First-principles data

We ran r2SCAN+rVV10 on the reaction GaMe3 → GaMe2* + Me* (GaMe3 = trimethylgallium) at a full inhibitor layer of butanethiol (bound by BuSH → C4H9S* + ½ H2; 5.6 per nm²) on clean (100) surface of TiN (1.78 nm² surface unit cell) (remark: not checked against measurements; from a constrained structure, not a true saddle; the inhibitors move aside, over an unknown barrier; the reference layer relaxed to a lower form) and found that its apparent activation energy relative to the separated reactants is 2.99 eV and its inhibitor-induced shift in transition-state energy (inhibited minus uninhibited surface, each at its best site) is 3.18 eV.
We ran ωB97M-V//r2SCAN+rVV10 on the reaction [C7H5O2]* + HfCl4 → Cl* + [C7H5O2]HfCl3* at a full inhibitor layer of benzoic acid (bound by PhCOOH + OH* → C7H5O2* + H2O; 5.0 per nm²) on amorphous HfO2 with 6.7 OH per nm² (1.19 nm² cell) (remark: not checked against measurements; from a constrained structure, not a true saddle; one patch of a glass that a learned potential made) and found that its apparent activation energy relative to the separated reactants is 2.77 eV and its activation energy from the adsorbed state is 3.26 eV.
We ran optB88-vdW//r2SCAN+rVV10 on the reaction WF6 → WF5* + F* at a full inhibitor layer of acetic acid (bound by AcOH → C2H3O2* + ½ H2; 7.4 per nm²) on bare W(110) slab (1.48 nm² surface unit cell) (remark: not checked against measurements; from a constrained structure, not a true saddle; the inhibitors move aside, over an unknown barrier; the top may be a constrained point on the way into the layer) and found that its apparent activation energy relative to the separated reactants is 2.07 eV and its inhibitor-induced shift in transition-state energy (inhibited minus uninhibited surface, each at its best site) is 3.72 eV.
When the reaction O-H* + NiCp2 → O-Ni(C5H5)* + CpH (NiCp2 = bis(cyclopentadienyl)nickel) at a full inhibitor layer of (dimethylamino)trimethylsilane (bound by SiMe3(NMe2) + H* → SiC3H9* + C2H7N; 2.8 per nm²) on a-SiO2 with a surface OH coverage of 4.1 per nm² (1.45 nm² surface unit cell) is calculated with r2SCAN+rVV10 (remark: not checked against measurements; one patch of a glass that a learned potential made; the slab has a lower form), the apparent activation energy relative to the separated reactants is 2.22 eV, the activation energy from the adsorbed state is 2.77 eV, the inhibitor-induced shift in transition-state energy (inhibited minus uninhibited surface, each at its best site) is 2.01 eV, the adsorbed-product state energy with respect to the isolated reactants is 1.34 eV and the overall reaction energy, separated reactants to separated products is 1.16 eV.
When the reaction Ru(tmm)(CO)3 → Ru(tmm)(CO)2* + CO* (Ru(tmm)(CO)3 = tricarbonyl(trimethylenemethane)ruthenium) at a full inhibitor layer of butanoic acid (bound by nPrCOOH → C4H7O2* + ½ H2; 6.1 per nm²) on bare Cu(111) slab (1.48 nm² surface unit cell) is calculated with r2SCAN+rVV10 (remark: not checked against measurements; a higher saddle may lie on the way; a surface atom is drawn up, over an unknown barrier; an unconfirmed saddle; the inhibitors move aside, over an unknown barrier), the apparent activation energy relative to the separated reactants is 2.72 eV, the activation energy from the adsorbed state is 3.12 eV and the inhibitor-induced shift in transition-state energy (inhibited minus uninhibited surface, each at its best site) is 3.34 eV.
We ran optB88-vdW//r2SCAN+rVV10 on the reaction RuO4 → RuO3* + O* at a full inhibitor layer of butyltrihydroxysilane (bound by Si(nBu)(OH)3 → SiC4H11O3* + ½ H2; 5.1 per nm²) on bare Ru(0001) slab (1.57 nm² surface unit cell) (remark: not checked against measurements; from a constrained structure, not a true saddle) and found that its apparent activation energy relative to the separated reactants is -2.36 eV and its inhibitor-induced shift in transition-state energy (inhibited minus uninhibited surface, each at its best site) is 2.20 eV.
We ran rev-vdW-DF2//r2SCAN+rVV10 on the reaction Hf(NMe2)4 → Hf(NMe2)3* + NMe2* (Hf(NMe2)4 = tetrakis(dimethylamido)hafnium) at a full inhibitor layer of butanethiol (bound by BuSH → C4H9S* + H*; 4.4 per nm²), less one molecule per cell, on clean (010) surface of orthorhombic NiSi (Pnma, b < a and b < c) (1.13 nm² surface unit cell) (remark: not checked against measurements; from a constrained structure, not a true saddle; the reference layer relaxed to a lower form; the slab has a lower form) and found that its apparent activation energy relative to the separated reactants is 3.15 eV and its inhibitor-induced shift in transition-state energy (inhibited minus uninhibited surface, each at its best site) is 5.18 eV.
We ran optB88-vdW//r2SCAN+rVV10 on the reaction N-H* + Ru(EtCp)2 → N-Ru(EtCp)* + EtCpH (Ru(EtCp)2 = bis(ethylcyclopentadienyl)ruthenium) at a full inhibitor layer of pinacolborane (bound by HBpin + H* → BC6H12O2* + H2; 1.7 per nm²) on amorphous Si3N4 with 4.3 NH2 and 4.3 NH per nm² (1.16 nm² cell) (remark: not checked against measurements; its edge-sharing tetrahedra may be unusually reactive; one patch of a glass that a learned potential made; the slab has a lower form) and found that its apparent activation energy relative to the separated reactants is 1.48 eV, its activation energy from the adsorbed state is 2.46 eV, its inhibitor-induced shift in transition-state energy (inhibited minus uninhibited surface, each at its best site) is 0.18 eV, its adsorbed-product state energy with respect to the isolated reactants is 0.99 eV and its overall reaction energy, separated reactants to separated products is 2.21 eV.
When the reaction O-H* + MoO2Cl2 → O-MoO2Cl* + HCl at a full inhibitor layer of octylphosphonic acid (bound by OctPO3H2 → OctPO3H2*; 4.5 per nm²), less one molecule per cell, on a-Al2O3 with a surface OH coverage of 7.2 per nm² (1.11 nm² surface unit cell) is calculated with optB88-vdW//r2SCAN+rVV10 (remark: not checked against measurements; from a constrained structure, not a true saddle; one patch of a glass that a learned potential made; the reference layer relaxed to a lower form; the slab has a lower form; the top may be a constrained point on the way into the layer), the apparent activation energy relative to the separated reactants is 0.16 eV.